compound; space group; functional; remark; energy relative to the composition-weighted average of PtI2 and PtBr2 in their P21/c forms [meV/atom]
Br3 I5 Pt4; No. 1; HSE06; doubtful: it includes the strain energy of another functional's geometry; 5.354